PET-OMat-S (machine-learned potential) run on rock-salt InN in Fm-3m finished: formation energy = 0.25 eV/atom; vs lab value: InN (wurtzite, P63mc): formation enthalpy = -19.3 kJ/mol
OFR2 run on Cu3Ru3Ir2 in P-3m1, 2 + 2 superlattice (remark: doubtful: it includes the strain energy of another functional's geometry) finished: formation energy = 0.11 eV/atom